Simulation summary

* indium(II) sulfide, 2D form, isotropic in-plane strain of -1.5%: PET-OMat-S (machine-learned potential) lowest optical phonon at the zone centre (negative if imaginary) 28.66 cm⁻¹
* Hg3Bi2 (space group Pn-3m): PET-MAD-S 1.6 (machine-learned potential) lowest optical phonon at the zone centre (negative if imaginary) -25.27 cm⁻¹